At the r2SCAN+rVV10 level, the band of the wag of SH2 bonded to Zn (mixed with the rock of SH2 bonded to Zn; the 2nd highest in wavenumber of 3 such; one mode per cell) at the reacting site after the step S-H* + MoO2Cl2 → S-MoO2Cl* + HCl on mixed adlayer of H₂S, SH and H on sphalerite-structure ZnS(110), formed by adsorbing one molecule per top-layer Zn and dissociating a third of the molecules (lateral cell size 1.2 nm²) (remark: not checked against measurements; the product may have lower forms) shows an infrared band strength per cell for out-of-plane polarisation of 1.7 km/mol.